DFT results

1. Sc2Ru5GeSi2 [P4/mbm, No. 127]: DFT-r2SCAN interband ε2 (3 eV) 20, interband ε2 (5 eV) 10
2. MgPd2Pt [Fm-3m]: DFT-r2SCAN interband ε2 (3 eV) 12, interband ε2 (5 eV) 6.5
3. CaPdCu4 [P-6m2]: DFT-r2SCAN interband ε2 (3 eV) 9.0, interband ε2 (5 eV) 4.4
4. NiCu5Al6 [Cmmm, No. 65]: DFT-r2SCAN interband ε2 (0.5 eV) 27, interband ε2 (0.75 eV) 26, interband ε2 (1 eV) 42, interband ε2 (1.25 eV) 36, interband ε2 (1.5 eV) 45, interband ε2 (2 eV) 34
5. Zr6AgAu [I4/mmm, No. 139]: DFT-r2SCAN interband ε2 (0.5 eV) 80, interband ε2 (0.75 eV) 54, interband ε2 (1 eV) 45, interband ε2 (1.25 eV) 42, interband ε2 (1.5 eV) 35, interband ε2 (2 eV) 26
6. Rh3In3Sn [R-3m, No. 166]: DFT-r2SCAN interband ε2 (3 eV) 6.2, interband ε2 (5 eV) 11
7. BaLaPd2 [P21/m, No. 11]: DFT-r2SCAN interband ε2 (3 eV) 12, interband ε2 (5 eV) 5.6
8. Ba6Pt2NBr3 [C2/m]: r²SCAN+rVV10 interband ε2 (3 eV) 2.6, interband ε2 (5 eV) 5.4
9. MgCu4Au [F-43m, No. 216]: DFT-r2SCAN interband ε2 (3 eV) 9.0, interband ε2 (5 eV) 2.8
10. YIr4Zn8 [I4/mmm, No. 139]: DFT-r2SCAN interband ε2 (0.5 eV) 113, interband ε2 (0.75 eV) 39, interband ε2 (1 eV) 22, interband ε2 (1.25 eV) 16, interband ε2 (1.5 eV) 12, interband ε2 (2 eV) 7.4
11. AgZn14Ga [Amm2]: DFT-r2SCAN interband ε2 (0.5 eV) 62, interband ε2 (0.75 eV) 20, interband ε2 (1 eV) 12, interband ε2 (1.25 eV) 21, interband ε2 (1.5 eV) 57, interband ε2 (2 eV) 46
12. Ag3In [P63/mmc]: DFT-r2SCAN interband ε2 (0.5 eV) 85, interband ε2 (0.75 eV) 33, interband ε2 (1 eV) 13, interband ε2 (1.25 eV) 7.4, interband ε2 (1.5 eV) 4.9, interband ε2 (2 eV) 9.3
13. NaLaCo4P4 [P4/mmm, No. 123]: DFT-r2SCAN interband ε2 (3 eV) 7.8, interband ε2 (5 eV) 8.1
14. Ag3AuIn2 [Cmmm, No. 65]: DFT-r2SCAN interband ε2 (3 eV) 4.8, interband ε2 (5 eV) 3.3
15. V6Ge2P [P-62m, No. 189]: DFT-r2SCAN interband ε2 (3 eV) 17, interband ε2 (5 eV) 8.2
16. HfFeCoSi2 [I-4m2, No. 119]: DFT-r2SCAN interband ε2 (3 eV) 12, interband ε2 (5 eV) 8.4
17. dyscrasite (Ag3Sb) [Pmm2, No. 25]: DFT-r2SCAN interband ε2 (0.5 eV) 71, interband ε2 (0.75 eV) 36, interband ε2 (1 eV) 30, interband ε2 (1.25 eV) 36, interband ε2 (1.5 eV) 22, interband ε2 (2 eV) 18
18. HoCo3B2 [P6/mmm, No. 191]: DFT-r2SCAN interband ε2 (3 eV) 12, interband ε2 (5 eV) 8.4
19. La2NiAu3Ge4 [P-4m2, No. 115]: DFT-r2SCAN interband ε2 (3 eV) 12, interband ε2 (5 eV) 8.5
20. SrRh4Sb2 [P42/mnm, No. 136]: DFT-r2SCAN interband ε2 (3 eV) 11, interband ε2 (5 eV) 5.3
21. Rh4CuGa3 [Pmmm, No. 47]: DFT-r2SCAN interband ε2 (0.5 eV) 44, interband ε2 (0.75 eV) 30, interband ε2 (1 eV) 27, interband ε2 (1.25 eV) 24, interband ε2 (1.5 eV) 24, interband ε2 (2 eV) 20
22. Rh2CuIn [P4/mmm, No. 123]: DFT-r2SCAN interband ε2 (3 eV) 12, interband ε2 (5 eV) 5.0
23. Ba2Au3GaSb4 [P-4m2, No. 115]: r²SCAN+rVV10 interband ε2 (0.5 eV) 29, interband ε2 (0.75 eV) 17, interband ε2 (1 eV) 15, interband ε2 (1.25 eV) 14, interband ε2 (1.5 eV) 18, interband ε2 (2 eV) 15
24. FeCo2Ni [I-4m2]: DFT-r2SCAN interband ε2 (3 eV) 18, interband ε2 (5 eV) 4.9